{"compound": "AuScS2", "space_group": "R3m", "method": "r²SCAN", "5d-projected electron count per Au site in the occupied bands": 9.7, "normalized first moment of the occupied Au 5d projected density of states about the VBM [eV]": -2.95, "3d-projected electron count per Sc site in the occupied bands": 1.7, "3p-projected electron count per S site in the occupied bands": 4.8, "normalized first moment of the occupied S 3p projected density of states about the VBM [eV]": -3.19}
{"compound": "Rb3HgPd2F9", "space_group": "P-3m1, No. 164", "method": "r²SCAN", "absolute value of the spin moment μS at the Pd site (SOC included) [μB]": 1.26}